Calculated properties

At the DFT-r2SCAN level, Ba2Ag4Sn3Sb in P-4m2 shows a mean Bader charge on barium atoms of 1.30 e, a mean Bader charge on silver atoms of -0.44 e, a mean Bader charge on tin atoms of -0.14 e and a mean Bader charge on antimony atoms of -0.39 e.

According to DFT-HSE06, MnAmSbO6 in P-31c has a computed smallest valence-to-conduction band separation at the same k-point of 2.41 eV.

At the DFT-r2SCAN level, rhombohedral Au₃Pd₃Y in R3̄, rhombohedral shows an abs. cross section per particle volume (small sphere in water, 400–700 nm) of 19 μm²/μm³ and an abs. cross section per particle volume (small sphere in water, 700–1350 nm) of 5.8 μm²/μm³.

According to DFT-r2SCAN, orthorhombic AsMnSe in Pmn2₁, orthorhombic has a mean atomic volume of 21 Å³ per atom.

At the DFT-r2SCAN level, orthorhombic CaNaO₄Pa in Imma, orthorhombic shows a m_e* (DOS) of 9.6 m_e, an effective density of states at the conduction band edge at 300 K of 7.4e+20 cm^-3, an energy separation to the next conduction band of 0.18 eV, a hole effective mass m_h* of 3.9 m_e, a density of states effective mass of holes of 5.8 m_e and an effective density of states in the valence band at 300 K of 3.5e+20 cm^-3.

At the DFT-r2SCAN level, tetragonal Cu₃Sc₅ in P4/mmm, tetragonal shows a mean atomic volume of 19 Å³ per atom.

At the r2SCAN+rVV10 level, C25H30Cl2FeN6O8 in P1 shows a mean atomic volume of 10 Å³ per atom.

According to DFT-r2SCAN, monoclinic AlCu in C2/m, monoclinic has a Cu 3d contribution to N(E_F) in states per eV per Cu atom of 0.077 and an Al 3p contribution to N(E_F) in states per eV per Al atom of 0.17.

According to DFT-r2SCAN, tetragonal Ge₃La₂MgPd₄ in P4̄m2, tetragonal has an interband contribution to ε_2 at 3 eV of 8.5 and an interband contribution to ε_2 at 5 eV of 6.4.

According to DFT-r2SCAN, tetragonal BeMgO₄Zn₂ in I4̄2m, tetragonal has a mean Bader atomic volume of magnesium of 5.0 Å3, a mean Bader atomic volume of zinc of 10.4 Å3, a mean Bader atomic volume of beryllium of 1.4 Å3 and a mean Bader atomic volume of oxygen of 13.9 Å3.

At the DFT-r2SCAN level, rhombohedral K₂O₆PbSe₂ in R3̄m, rhombohedral shows a principal EFG component V_zz at the Se site of -33.3 ×10²¹ V/m², an EFG asymmetry parameter η at the Se site of 0.00, a principal EFG component V_zz at the O site of 13.3 ×10²¹ V/m², an EFG asymmetry parameter η at the O site of 0.00, an absolute value of eQV_zz/h at the oxygen nucleus of 8.25 MHz and a maximum oxygen nuclear quadrupole resonance (NQR) frequency of 2.47 MHz.

At the DFT-HSE06 level, tetragonal N₂Pa₂Sb in I4/mmm, tetragonal shows a max. abs. magnetic moment per Pa atom (within atomic spheres) of 0.28 μ_B.